Computed values

[DD-RSH-CAM] MgPbSnSe3 in P3m1, #156, point defect Pb_Se⁰ (next to 3 Mg and 3 Sn), supercell of 54 atoms (remark: doubtful: a hybrid seldom loses a moment, so this one has probably kept a false state from its start): cell spin magnetic moment = 0.000 Bohr magnetons, maximum local spin moment = 0.000 Bohr magnetons
[MS1] Pt3CdO6 in Cmmm, #65, point defect Ag_Cd, substituted fraction x = 1/4 (remark: doubtful): cell spin magnetic moment = 0.500 Bohr magnetons, maximum local spin moment = 0.200 Bohr magnetons
[PBEsol] Mn3CoAl4 in P4/mmm: cell spin magnetic moment = 26.46 Bohr magnetons, maximum local spin moment = 2.248 Bohr magnetons
[PBEsol] Mg15Mn in P-6m2, #187, point defect V_Mg⁰ (site 5 of 5), supercell of 48 atoms (remark: doubtful): cell spin magnetic moment = 11.45 Bohr magnetons